Calculated properties

According to r2SCAN, CaPd$_{4}$ZnSn$_{2}$ [No. 166] has an electrons per atom (filled shells, Pd 4d) of 9.5, a band centre from the Fermi level (filled shells, Pd 4d) of -3.29 eV, an electrons per atom (filled shells, Zn 3d) of 10, a band centre from the Fermi level (filled shells, Zn 3d) of -7.55 eV, an electrons per atom (filled shells, Sn 5s) of 1.5 and a band centre from the Fermi level (filled shells, Sn 5s) of -8.00 eV.
At the r2SCAN level, Ti$_{2}$V$_{2}$Al$_{3}$ [No. 65] shows an electrons per atom (filled shells, Ti 3d) of 3.0, a band centre from the Fermi level (filled shells, Ti 3d) of -1.41 eV, an electrons per atom (filled shells, V 3d) of 4.0, a band centre from the Fermi level (filled shells, V 3d) of -1.50 eV, an electrons per atom (filled shells, Al 3p) of 2.4 and a band centre from the Fermi level (filled shells, Al 3p) of -3.20 eV.
According to r2SCAN+rVV10, PdSeIBr [No. 2] has an electrons per atom (filled shells, Pd 4d) of 9.0, a band centre from the valence band top (filled shells, Pd 4d) of -2.65 eV, an electrons per atom (filled shells, Se 4p) of 4.0, a band centre from the valence band top (filled shells, Se 4p) of -3.80 eV, an electrons per atom (filled shells, I 5p) of 5.1 and a band centre from the valence band top (filled shells, I 5p) of -2.55 eV.
According to r2SCAN, CmIrH6 [R-3m] has an electrons per atom (filled shells, Cm 6d) of 1.8, a band centre from the valence band top (filled shells, Cm 6d) of -3.36 eV, an electrons per atom (filled shells, Cm 5f) of 7.1, a band centre from the valence band top (filled shells, Cm 5f) of -2.66 eV, an electrons per atom (filled shells, Ir 5d) of 7.9 and a band centre from the valence band top (filled shells, Ir 5d) of -2.50 eV.
According to r2SCAN+U, Li2CoSiO4 [Pna21] has an electrons per atom (filled shells, Co 3d) of 7.2, a band centre from the valence band top (filled shells, Co 3d) of -2.36 eV, an electrons per atom (filled shells, Si 3p) of 0.9, a band centre from the valence band top (filled shells, Si 3p) of -4.77 eV, an electrons per atom (filled shells, O 2p) of 5.3 and a band centre from the valence band top (filled shells, O 2p) of -3.18 eV.
According to r2SCAN, NaPF6·H2O [Pnna] has an electrons per atom (filled shells, F 2p) of 5.6 and a band centre from the valence band top (filled shells, F 2p) of -3.05 eV.
At the r2SCAN+rVV10 level, Na2Tl3InI6 [C2/m] shows an electrons per atom (filled shells, Tl 6s) of 2.0, a band centre from the valence band top (filled shells, Tl 6s) of -4.82 eV, an electrons per atom (filled shells, Tl 6p) of 0.9, an electrons per atom (filled shells, In 5s) of 1.9, a band centre from the valence band top (filled shells, In 5s) of -2.95 eV and an electrons per atom (filled shells, In 5p) of 1.0.
According to r2SCAN, MgCo$_{2}$B$_{6}$ [No. 71] has an electrons per atom (filled shells, Co 3d) of 7.8, a band centre from the Fermi level (filled shells, Co 3d) of -2.76 eV, an electrons per atom (filled shells, B 2p) of 2.7 and a band centre from the Fermi level (filled shells, B 2p) of -5.49 eV.
At the r2SCAN+U level, Ra$_{2}$Mn(OH)$_{6}$ [No. 14] shows an electrons per atom (filled shells, Mn 3d) of 5.2, a band centre from the valence band top (filled shells, Mn 3d) of -2.46 eV, an electrons per atom (filled shells, O 2p) of 5.2, a band centre from the valence band top (filled shells, O 2p) of -3.77 eV, an electrons per atom (filled shells, H 1s) of 0.3 and a band centre from the valence band top (filled shells, H 1s) of -6.58 eV.
According to r2SCAN+U, InCrF$_{6}$ [No. 148] has an electrons per atom (filled shells, F 2p) of 5.6 and a band centre from the valence band top (filled shells, F 2p) of -3.51 eV.
At the r2SCAN level, YTh$_{2}$P$_{3}$ [No. 71] shows an electrons per atom (filled shells, Y 4d) of 1.9, an electrons per atom (filled shells, Th 6d) of 2.7, an electrons per atom (filled shells, Th 5f) of 0.5, a band centre from the Fermi level (filled shells, Th 5f) of -2.21 eV, an electrons per atom (filled shells, P 3p) of 3.8 and a band centre from the Fermi level (filled shells, P 3p) of -3.16 eV.
At the r2SCAN level, La2OsAgC [P4/mmm] shows an electrons per atom (filled shells, Ag 4d) of 9.8, a band centre from the Fermi level (filled shells, Ag 4d) of -4.93 eV, an electrons per atom (filled shells, C 2p) of 3.2 and a band centre from the Fermi level (filled shells, C 2p) of -3.29 eV.
At the r2SCAN level, Zr$_{5}$Rh$_{2}$Al$_{4}$ [No. 55] shows an electrons per atom (filled shells, Zr 4d) of 3.1, a band centre from the Fermi level (filled shells, Zr 4d) of -2.32 eV, an electrons per atom (filled shells, Rh 4d) of 8.3, a band centre from the Fermi level (filled shells, Rh 4d) of -3.39 eV, an electrons per atom (filled shells, Al 3p) of 2.3 and a band centre from the Fermi level (filled shells, Al 3p) of -2.72 eV.
According to r2SCAN, LaZn$_{3}$Ga$_{4}$ [No. 123] has an electrons per atom (filled shells, La 5d) of 2.5, a band centre from the Fermi level (filled shells, La 5d) of -2.38 eV, an electrons per atom (filled shells, La 4f) of 0.2, a band centre from the Fermi level (filled shells, La 4f) of -1.48 eV, an electrons per atom (filled shells, Zn 3d) of 9.9 and a band centre from the Fermi level (filled shells, Zn 3d) of -7.71 eV.
At the r2SCAN level, Mn$_{3}$SiN [No. 63] shows an electrons per atom (filled shells, Mn 3d) of 5.7, a band centre from the Fermi level (filled shells, Mn 3d) of -2.85 eV, an electrons per atom (filled shells, Si 3p) of 3.2, a band centre from the Fermi level (filled shells, Si 3p) of -4.08 eV, an electrons per atom (filled shells, N 2p) of 4.3 and a band centre from the Fermi level (filled shells, N 2p) of -5.95 eV.
At the r2SCAN+rVV10 level, K$_{3}$IrBr$_{6}$ [No. 14] shows an electrons per atom (filled shells, K 3p) of 6.0, a band centre from the valence band top (filled shells, K 3p) of -12.91 eV, an electrons per atom (filled shells, Ir 5d) of 7.6, a band centre from the valence band top (filled shells, Ir 5d) of -1.98 eV, an electrons per atom (filled shells, Br 4p) of 5.5 and a band centre from the valence band top (filled shells, Br 4p) of -2.35 eV.
At the r2SCAN level, Ta$_{4}$W$_{3}$ [No. 8] shows an electrons per atom (filled shells, Ta 5d) of 4.0, a band centre from the Fermi level (filled shells, Ta 5d) of -2.02 eV, an electrons per atom (filled shells, W 5d) of 5.0 and a band centre from the Fermi level (filled shells, W 5d) of -2.21 eV.
According to r2SCAN, Ba$_{2}$CuO$_{2}$Cl [No. 166] has an electrons per atom (filled shells, Ba 5p) of 5.9, a band centre from the valence band top (filled shells, Ba 5p) of -11.90 eV, an electrons per atom (filled shells, Cu 3d) of 9.5, a band centre from the valence band top (filled shells, Cu 3d) of -1.35 eV, an electrons per atom (filled shells, O 2p) of 5.3 and a band centre from the valence band top (filled shells, O 2p) of -2.51 eV.
According to r2SCAN, Zr$_{2}$Cu$_{2}$Ga$_{3}$ [No. 63] has an electrons per atom (filled shells, Zr 4d) of 3.0, a band centre from the Fermi level (filled shells, Zr 4d) of -1.92 eV, an electrons per atom (filled shells, Cu 3d) of 9.7, a band centre from the Fermi level (filled shells, Cu 3d) of -3.35 eV, an electrons per atom (filled shells, Ga 4s) of 1.1 and a band centre from the Fermi level (filled shells, Ga 4s) of -6.98 eV.
At the r2SCAN+U level, SrLaMnFeO6 [Pmma] shows an electrons per atom (filled shells, Fe 3d) of 5.6, a band centre from the valence band top (filled shells, Fe 3d) of -5.54 eV, an electrons per atom (filled shells, O 2p) of 5.0 and a band centre from the valence band top (filled shells, O 2p) of -2.68 eV.
At the r2SCAN level, BaAuInSn2 [Imm2] shows an electrons per atom (filled shells, Ba 5p) of 6.0, a band centre from the Fermi level (filled shells, Ba 5p) of -14.16 eV, an electrons per atom (filled shells, Au 5d) of 9.6, a band centre from the Fermi level (filled shells, Au 5d) of -5.06 eV, an electrons per atom (filled shells, In 5s) of 1.4 and a band centre from the Fermi level (filled shells, In 5s) of -5.22 eV.
According to r2SCAN, Y$_{3}$Os$_{4}$Si$_{12}$ [No. 64] has an electrons per atom (filled shells, Y 4d) of 2.2, a band centre from the Fermi level (filled shells, Y 4d) of -3.89 eV, an electrons per atom (filled shells, Os 5d) of 7.3, a band centre from the Fermi level (filled shells, Os 5d) of -3.59 eV, an electrons per atom (filled shells, Si 3p) of 2.7 and a band centre from the Fermi level (filled shells, Si 3p) of -4.87 eV.
According to r2SCAN, CaGd$_{2}$O$_{4}$ [No. 63] has an electrons per atom (filled shells, Gd 5d) of 1.3, a band centre from the valence band top (filled shells, Gd 5d) of -2.08 eV, an electrons per atom (filled shells, Gd 4f) of 7.1, a band centre from the valence band top (filled shells, Gd 4f) of -2.03 eV, an electrons per atom (filled shells, O 2p) of 5.0 and a band centre from the valence band top (filled shells, O 2p) of -1.52 eV.
According to r2SCAN+rVV10, Ba$_{3}$Sb$_{2}$O [No. 63] has an electrons per atom (filled shells, Ba 5p) of 5.9, a band centre from the valence band top (filled shells, Ba 5p) of -13.57 eV, an electrons per atom (filled shells, Sb 5s) of 1.8, a band centre from the valence band top (filled shells, Sb 5s) of -8.58 eV, an electrons per atom (filled shells, Sb 5p) of 4.4 and a band centre from the valence band top (filled shells, Sb 5p) of -1.67 eV.
At the r2SCAN level, CaMg$_{11}$Al [No. 12] shows an electrons per atom (filled shells, Al 3p) of 3.8 and a band centre from the Fermi level (filled shells, Al 3p) of -2.52 eV.
According to r2SCAN+rVV10, CaSn$_{3}$Se$_{4}$ [No. 65] has an electrons per atom (filled shells, Sn 5s) of 1.9, a band centre from the Fermi level (filled shells, Sn 5s) of -6.47 eV, an electrons per atom (filled shells, Sn 5p) of 1.7, an electrons per atom (filled shells, Se 4p) of 4.7 and a band centre from the Fermi level (filled shells, Se 4p) of -3.56 eV.
According to r2SCAN, CaAg2Au10 [Fmmm] has an electrons per atom (filled shells, Ag 4d) of 9.8, a band centre from the Fermi level (filled shells, Ag 4d) of -4.81 eV, an electrons per atom (filled shells, Au 5d) of 9.8 and a band centre from the Fermi level (filled shells, Au 5d) of -4.18 eV.
According to r2SCAN, La$_{4}$Zn$_{3}$In [No. 166] has an electrons per atom (filled shells, La 5d) of 2.5, a band centre from the Fermi level (filled shells, La 5d) of -1.58 eV, an electrons per atom (filled shells, La 4f) of 0.1, a band centre from the Fermi level (filled shells, La 4f) of -0.94 eV, an electrons per atom (filled shells, Zn 3d) of 9.9 and a band centre from the Fermi level (filled shells, Zn 3d) of -7.18 eV.
At the r2SCAN level, ErNiGe2 [Cmcm] shows an electrons per atom (filled shells, Ge 4p) of 2.9 and a band centre from the Fermi level (filled shells, Ge 4p) of -3.83 eV.
According to r2SCAN, Ca$_{2}$CeZrAs$_{4}$ [No. 10] has an electrons per atom (filled shells, Ce 5d) of 2.3, an electrons per atom (filled shells, Ce 4f) of 1.0, a band centre from the valence band top (filled shells, Ce 4f) of -0.79 eV, an electrons per atom (filled shells, Zr 4d) of 2.7, an electrons per atom (filled shells, As 4s) of 1.6 and a band centre from the valence band top (filled shells, As 4s) of -9.93 eV.
According to r2SCAN, SrRh$_{2}$Zn$_{9}$ [No. 141] has an electrons per atom (filled shells, Rh 4d) of 8.9, a band centre from the Fermi level (filled shells, Rh 4d) of -2.40 eV, an electrons per atom (filled shells, Zn 3d) of 10 and a band centre from the Fermi level (filled shells, Zn 3d) of -7.52 eV.
At the r2SCAN level, La$_{2}$Rh$_{4}$InGe$_{3}$ [No. 115] shows an electrons per atom (filled shells, Ge 4p) of 2.7 and a band centre from the Fermi level (filled shells, Ge 4p) of -3.39 eV.